{"formula": "W12In11PdO48", "sg": "Cm", "xc": "r2SCAN+U", "rigidity modulus [GPa]": 83, "Young's modulus (Y) [GPa]": 219}
{"formula": "InBO3", "sg": "R32", "xc": "r2SCAN", "rigidity modulus [GPa]": 54, "Young's modulus (Y) [GPa]": 147}
{"formula": "Pt23Ti3Mg2", "sg": "Pmmm", "xc": "r2SCAN", "rigidity modulus [GPa]": 94, "Young's modulus (Y) [GPa]": 250}
{"formula": "SnBeAs2", "sg": "P-4m2", "xc": "r2SCAN", "rigidity modulus [GPa]": 45, "Young's modulus (Y) [GPa]": 111}
{"formula": "Ni2Mg3CaH8", "sg": "C2/c", "xc": "r2SCAN", "rigidity modulus [GPa]": 28, "Young's modulus (Y) [GPa]": 71}
{"formula": "Nb3TiS6", "sg": "Pmma", "xc": "r2SCAN+rVV10", "rigidity modulus [GPa]": 70, "Young's modulus (Y) [GPa]": 171}
{"formula": "garnet-type Cr2Sr3Ge3O12", "xc": "r2SCAN+rVV10", "rigidity modulus [GPa]": 78, "Young's modulus (Y) [GPa]": 198}
{"formula": "SnIr4Sb3", "sg": "Pmmn", "xc": "r2SCAN", "rigidity modulus [GPa]": 70, "Young's modulus (Y) [GPa]": 186}
{"formula": "ordered Ba0.5Sr0.5Cu", "sg": "Pmmn", "xc": "r2SCAN", "rigidity modulus [GPa]": 9, "Young's modulus (Y) [GPa]": 21}
{"formula": "Co3Ni2Te", "sg": "P63/m", "xc": "r2SCAN", "rigidity modulus [GPa]": 59, "Young's modulus (Y) [GPa]": 152}
{"formula": "MgSr2Sb2", "sg": "P42/mcm", "xc": "r2SCAN+rVV10", "rigidity modulus [GPa]": 21, "Young's modulus (Y) [GPa]": 53}
{"formula": "IrNi2", "sg": "Cmcm", "xc": "r2SCAN", "rigidity modulus [GPa]": 94, "Young's modulus (Y) [GPa]": 250}
{"formula": "Dy7O9F3", "sg": "R3", "xc": "r2SCAN", "rigidity modulus [GPa]": 66, "Young's modulus (Y) [GPa]": 172}
{"formula": "GdTiB2O6", "sg": "P-1", "xc": "r2SCAN+U", "rigidity modulus [GPa]": 51, "Young's modulus (Y) [GPa]": 138}
{"formula": "Ga2Pd5Th", "sg": "I4/mmm", "xc": "r2SCAN", "rigidity modulus [GPa]": 48, "Young's modulus (Y) [GPa]": 131}
{"formula": "B2SO6", "sg": "Ibam", "xc": "r2SCAN+rVV10", "rigidity modulus [GPa]": 56, "Young's modulus (Y) [GPa]": 138}
{"formula": "Li2H4TeO6", "sg": "P1", "xc": "r2SCAN+D4", "rigidity modulus [GPa]": 30, "Young's modulus (Y) [GPa]": 77}
{"formula": "Sn4Sc4Ag5Li7O20", "sg": "C2/m", "xc": "r2SCAN+rVV10", "rigidity modulus [GPa]": 36, "Young's modulus (Y) [GPa]": 96}
{"formula": "Au5Sr", "sg": "P6/mmm", "xc": "r2SCAN", "rigidity modulus [GPa]": 27, "Young's modulus (Y) [GPa]": 75}
{"formula": "Pt3V", "sg": "Pm-3m", "xc": "r2SCAN", "rigidity modulus [GPa]": 116, "Young's modulus (Y) [GPa]": 302}
{"formula": "Si2OSeS2", "sg": "P-4n2", "xc": "r2SCAN", "rigidity modulus [GPa]": 18, "Young's modulus (Y) [GPa]": 40}
{"formula": "InNaN", "sg": "P63/mmc", "xc": "r2SCAN", "rigidity modulus [GPa]": 16, "Young's modulus (Y) [GPa]": 40}
{"formula": "Be7Co4V3Si", "sg": "Fm-3m", "xc": "r2SCAN", "rigidity modulus [GPa]": 139, "Young's modulus (Y) [GPa]": 336}
{"formula": "Al2YLuO6", "sg": "Pmn21", "xc": "r2SCAN", "rigidity modulus [GPa]": 126, "Young's modulus (Y) [GPa]": 317}
{"formula": "Pt2Ni3Co", "sg": "P-1", "xc": "r2SCAN", "rigidity modulus [GPa]": 90, "Young's modulus (Y) [GPa]": 237}
{"formula": "Bi2SeS2", "sg": "P21/m", "xc": "r2SCAN+D4", "rigidity modulus [GPa]": 14, "Young's modulus (Y) [GPa]": 36}
{"formula": "SeS3", "sg": "P21", "xc": "r2SCAN", "rigidity modulus [GPa]": 3, "Young's modulus (Y) [GPa]": 7}
{"formula": "WInO4F", "sg": "C2/c", "xc": "r2SCAN", "rigidity modulus [GPa]": 24, "Young's modulus (Y) [GPa]": 57}
{"formula": "rock-salt PbSe", "sg": "Fm-3m", "xc": "r2SCAN+rVV10", "rigidity modulus [GPa]": 31, "Young's modulus (Y) [GPa]": 77, "experimental value": "shear modulus = 25.4 GPa, Young's modulus = 65.2 GPa (300 K, from measured sound speeds, ultrasonic pulse-echo)"}
{"formula": "AgTaO3", "sg": "C2/m", "xc": "r2SCAN", "rigidity modulus [GPa]": 27, "Young's modulus (Y) [GPa]": 72}
{"formula": "Cu4Te2SCl", "sg": "I-42m", "xc": "r2SCAN", "rigidity modulus [GPa]": 17, "Young's modulus (Y) [GPa]": 48}
{"formula": "Au4Mg2Ba", "sg": "I4/mmm", "xc": "r2SCAN", "rigidity modulus [GPa]": 26, "Young's modulus (Y) [GPa]": 70}